DFT results

With rev-vdW-DF2, we obtain for a layer of atomic F on the Ni/Si-terminated NiSi(111) surface (axes b < a < c, 10.4 F atoms/nm²) (remark: this method missed its lab check on pure metals; metastable, as a structure with a displaced host atom lies lower) a mean adsorption energy per F atom (F taken from gaseous HF minus ½ H2, negative if exothermic) of -1.20 eV.